{"formula": "polar o-phase (Pca21) Hf0.5Zr0.5O2 (110) film with 8 layers of metal ions and vacuum on both sides", "case": "polar along c, Hf and Zr ordered in alternate layers, after adsorption of 3 HCl on each face of the 37 Å² cell", "xc": "r²SCAN+rVV10", "remark": "not checked against measurements", "average bond length in cation layer 1 from the surface (averaged over both surfaces) [Å]": 2.218, "average bond length in cation layer 2 from the surface (averaged over both surfaces) [Å]": 2.142, "average bond length in cation layer 3 from the surface (averaged over both surfaces) [Å]": 2.137, "average bond length in cation layer 4 from the surface (averaged over both surfaces) [Å]": 2.134}
{"formula": "polar o-phase (Pca21) HfO2 (001) film with 6 layers of metal ions and vacuum on both sides", "case": "polar direction [001], H2O taken up on top and bottom (4 each per 26 Å² cell), faces identified by the polarization of the freshly cut slab", "xc": "r²SCAN+rVV10", "remark": "not checked against measurements; the film left that phase as it relaxed, and what it became depends on the search", "average bond length in cation layer 1 from the positive polar surface [Å]": 2.115, "average bond length in cation layer 2 from the positive polar surface [Å]": 2.111, "average bond length in cation layer 3 from the positive polar surface [Å]": 2.109, "average bond length in cation layer 4 from the positive polar surface [Å]": 2.109, "average bond length in cation layer 5 from the positive polar surface [Å]": 2.111, "average bond length in cation layer 6 from the positive polar surface [Å]": 2.116}
{"formula": "free-standing (110) film of 10 cation layers cut from zinc blende (F-43m) AlN", "case": "indexed with a = 4.4 Å, b = 4.4 Å, c = 4.4 Å, (2×2) slab, each surface with 3 adsorbed H2O per 54 Å²", "xc": "r²SCAN+rVV10", "remark": "not checked against measurements", "average bond length in cation layer 1 from the surface (averaged over both surfaces) [Å]": 1.857, "average bond length in cation layer 2 from the surface (averaged over both surfaces) [Å]": 1.865, "average bond length in cation layer 3 from the surface (averaged over both surfaces) [Å]": 1.894, "average bond length in cation layer 4 from the surface (averaged over both surfaces) [Å]": 1.889, "average bond length in cation layer 5 from the surface (averaged over both surfaces) [Å]": 1.889}
{"formula": "polar o-phase (Pca21) ZrO2 (001) film with 8 layers of metal ions and vacuum on both sides", "case": "polar direction [001], H2O taken up on top and bottom (2 each per 27 Å² cell), faces identified by the polarization of the freshly cut slab", "xc": "r²SCAN+rVV10", "remark": "not checked against measurements; the film left that phase as it relaxed, and what it became depends on the search", "average bond length in cation layer 1 from the positive polar surface [Å]": 2.138, "average bond length in cation layer 2 from the positive polar surface [Å]": 2.131, "average bond length in cation layer 3 from the positive polar surface [Å]": 2.128, "average bond length in cation layer 4 from the positive polar surface [Å]": 2.127, "average bond length in cation layer 5 from the positive polar surface [Å]": 2.127, "average bond length in cation layer 6 from the positive polar surface [Å]": 2.127}
{"formula": "free-standing (101)-cut membrane of rutile-structured SnO2 (P42/mnm) comprising 6 cationic layers", "case": "1 × (O → 2 Cl) per face per cell, cell area 27 Å²", "xc": "r²SCAN+rVV10", "remark": "not checked against measurements", "average bond length in cation layer 1 from the surface (averaged over both surfaces) [Å]": 2.142, "average bond length in cation layer 2 from the surface (averaged over both surfaces) [Å]": 2.064, "average bond length in cation layer 3 from the surface (averaged over both surfaces) [Å]": 2.061}
{"formula": "freestanding (100)-oriented brookite (Pbca) TiO2 film 2 cation layers thick", "case": "bare slab, Miller indices for a 9.2 × 5.4 × 5.1 Å cell", "xc": "r²SCAN+rVV10", "remark": "not checked against measurements; the film left that phase as it relaxed, and what it became depends on the search", "average bond length in cation layer 1 from the surface (averaged over both surfaces) [Å]": 1.849}
{"formula": "substrate-free film of 4 cation layers cut parallel to (110) from crystalline GeO2 of the α-PbO2 structure type (Pbcn)", "case": "bare slab, Miller indices for a 4.3 × 5.3 × 4.8 Å cell", "xc": "r²SCAN+rVV10", "remark": "not checked against measurements", "average bond length in cation layer 1 from the surface (averaged over both surfaces) [Å]": 1.869, "average bond length in cation layer 2 from the surface (averaged over both surfaces) [Å]": 1.887}